With r²SCAN, we obtain for an O atom (bonded to 3 In and 1 Ga; 2.35 Å from the defect) at an O vacancy (charge +2; the missing O was bonded to 2 In and 2 Ga; nearest metals In at 2.1 Å, Ga at 2.2 Å, In at 2.2 Å, Ga at 2.5 Å and Ga at 3.7 Å) in amorphous In-Ga mixed oxide with a molar In-to-Ga ratio of 2:1 (remark: not checked against measurements; a learned potential made the glass; without the cell's charged background, about 0.2 eV higher per unit of positive charge; with the core hole its sign may differ) an initial-state O 1s core-level binding energy shift relative to the O average in the defect-free film of 0.66 eV and an initial-state oxygen 1s core-electron binding energy minus that of the same atom without the defect of 0.49 eV.